DFT results

| Crystal | Case | Theory | Remark | Ea(vacancy hop) − Ea(Ni self-hop), from barrier difference minus vacancy binding [eV] |
|---|---|---|---|---|
| substitutional Ge on the Ni site in amorphous Ni50Zr50 | averaged over sites | r²SCAN | this method missed its lab check; a learned potential made the glass; only 2 sites gave a value; sites were chosen for an easy hop of the host's atom | 0.06 |